Calculated properties

[r2SCAN] Nb2VC2 [C2/m]: average atomic basin volume of niobium from Bader analysis = 13.2 Å3, average atomic basin volume of vanadium from Bader analysis = 11.8 Å3, average atomic basin volume of carbon from Bader analysis = 11.4 Å3
[HSE06] tetragonal BaEuAg2Te2F2 [P4mm]: calculated band gap = 2.14 eV
[r2SCAN] hexagonal Pd5In [P-62m]: plasma frequency = 4.68 eV, root-mean-square Fermi velocity = 4.33 ×10⁵ m/s, ρλ = 11.5 ×10⁻¹⁶ Ω m², minimum plasma frequency = 4.21 eV, highest plasma frequency ωp in any direction = 4.90 eV, figure of merit ρλ along the optimal transport axis = 10.1 ×10⁻¹⁶ Ω m²
[r2SCAN] MoNi4Ru [C2/m]: ρλ product along the least favorable axis = 11.4 ×10⁻¹⁶ Ω m², current spin polarization = 5 %